DFT results

Within GAM, Y6Pd2LiHg3 (I4mm) is found to have a density of states within about 0.4 eV of the Fermi energy of 0.965 states/eV per atom.
Within BEEF-vdW, Cu2SiTe3 (Cm) is found to have a density of states within about 0.4 eV of the Fermi energy of 0.218 states/eV per atom.
VIrO4 (Cmmm) was studied in PBEsol+SOC, where its density of states within about 0.4 eV of the Fermi energy equals 0.546 states/eV per atom, its max. atomic spin moment ms equals 0.767 μ_B and its max. abs. orbital moment on a single atom equals 0.041 μ_B.
Within hybrid DFT (HSE06), Ti3RuZnCd (I4/mmm) is found to have a density of states within about 0.4 eV of the Fermi energy of 0.482 states/eV per atom, a Hill-averaged shear modulus GH of 61.60 GPa, a modulus of elasticity (Hill average) of 161.2 GPa, a maximum zone-centre vibrational frequency of the computational cell of 302.7 cm^-1, a νH of 0.309 and a longitudinal sound speed in the polycrystalline material of 5.524 km s⁻¹.
Within MS0, TiMo5 (P2/m) is found to have a density of states within about 0.4 eV of the Fermi energy of 0.503 states/eV per atom.
Within MS1, Sc4Bi2AsTe (Cmmm) is found to have a density of states within about 0.4 eV of the Fermi energy of 0.365 states/eV per atom and an energy of mixing ΔE_mix (reference states: Sc4Bi3Te and Sc4As3Te, both in space group Cmmm) of 14.30 meV/atom.
BaY3Al8 (P3m1) was studied in DFT (r2SCAN), where its density of states within about 0.4 eV of the Fermi energy equals 0.506 states/eV per atom.
Hf2Mo3Cr (R-3m) was studied in DFT (PBEsol), where its density of states within about 0.4 eV of the Fermi energy equals 0.633 states/eV per atom.
Within DFT (r2SCAN), Sc9HfZr2 (Immm) is found to have a density of states within about 0.4 eV of the Fermi energy of 1.492 states/eV per atom, a maximum zone-centre vibrational frequency of the computational cell of 207.9 cm^-1 and an energy of mixing ΔE_mix (reference states: Sc3Zr and Sc3Hf, both in space group I4/mmm) of 0.413 meV/atom.
Zr3TiSe2Te6 (P2/m) was studied in HSE06+D3(BJ), where its density of states within about 0.4 eV of the Fermi energy equals 0.222 states/eV per atom.
NiInSn (Ima2) was studied in DFT (LDA), where its density of states within about 0.4 eV of the Fermi energy equals 0.414 states/eV per atom.
SnIn4Te7 (P-3m1) was studied in rVV10, where its density of states within about 0.4 eV of the Fermi energy equals 0.406 states/eV per atom, its Hill-averaged shear modulus GH equals 11.30 GPa, its modulus of elasticity (Hill average) equals 30.67 GPa, its elastic stiffness constant C11 equals 62.78 GPa, its elastic stiffness constant C12 equals 29.17 GPa and its elastic stiffness constant C13 equals 27.28 GPa.
Within optB88-vdW, ZrMoS4 (Pmmn) (ε_[100] = +3.6%, uniaxial) is found to have a density of states within about 0.4 eV of the Fermi energy of 0.621 states/eV per atom, a strain energy of 10.63 meV/atom and a uniaxial stress σ (positive in tension) of 4.338 GPa.
FePtNi4 (P2/m) was studied in DFT (PBEsol), where its density of states within about 0.4 eV of the Fermi energy equals 1.077 states/eV per atom, its spin polarization near the Fermi level equals -56.27 %, its maximum zone-centre vibrational frequency of the computational cell equals 282.1 cm^-1 and its max. atomic spin moment ms equals 2.952 μ_B.
Within DFT (LDA), Nb5Mo (Cmmm) is found to have a density of states within about 0.4 eV of the Fermi energy of 1.200 states/eV per atom.
Within hybrid DFT (HSE06), Si5C (P-6m2) (ε_[1-100] = -3%, uniaxial) is found to have a density of states within about 0.4 eV of the Fermi energy of 0.071 states/eV per atom, a strain energy of 8.686 meV/atom and a uniaxial stress σ (positive in tension) of -5.266 GPa.
Within r2SCAN+rVV10, Ti5VC6 (P-3m1) is found to have a density of states within about 0.4 eV of the Fermi energy of 0.217 states/eV per atom.
Within r2SCAN+SOC, LiMgLaPd2 (F222) is found to have a density of states within about 0.4 eV of the Fermi energy of 0.435 states/eV per atom and an energy of mixing ΔE_mix (reference states: Mg2LaPd2 and Li2LaPd2, both in space group I4/mmm) of -15.68 meV/atom.
NiIn (P63/mmc) was studied in BEEF-vdW, where its density of states within about 0.4 eV of the Fermi energy equals 0.611 states/eV per atom.
Within PBEsol+D3(BJ), In4PAsSb2 (Cm) is found to have a density of states within about 0.4 eV of the Fermi energy of 0.074 states/eV per atom.
Within hybrid DFT (HSE06), Mg4ZnCd3In4 (P-43m) is found to have a density of states within about 0.4 eV of the Fermi energy of 0.331 states/eV per atom, a maximum zone-centre vibrational frequency of the computational cell of 200.3 cm^-1 and an energy of mixing ΔE_mix (reference states: MgZnIn and MgCdIn, both in space group F-43m) of -2.644 meV/atom.
Within r2SCAN+SOC, Hf3ZrZn2N2 (Cm) is found to have a density of states within about 0.4 eV of the Fermi energy of 0.383 states/eV per atom.
Ba3SrN4Cl2 (P1) was studied in DFT (r2SCAN), where its density of states within about 0.4 eV of the Fermi energy equals 0.398 states/eV per atom, its maximum zone-centre vibrational frequency of the computational cell equals 1286 cm^-1 and its energy of mixing ΔE_mix (reference states: Sr2N2Cl and Ba2N2Cl, both in space group C2/c) equals 7.582 meV/atom.
La3Tl2Al (C2/m) was studied in DFT (r2SCAN), where its density of states within about 0.4 eV of the Fermi energy equals 0.684 states/eV per atom and its maximum zone-centre vibrational frequency of the computational cell equals 200.9 cm^-1.